Computed values

wurtzite aluminum nitride, pair made of aluminum-site boron and nitrogen-site oxygen, charge 0, spin 1/2, about Cs symmetry, nucleus: Al with 4 N at 1.88 to 1.94 Å, 3.25 Å from the atom with the most spin; DD-PBE0 on HSE06 geometries; quadrupole coupling constant CQ(²⁷Al) -2.38 MHz; net spin within the atom's Voronoi cell 0.021 electrons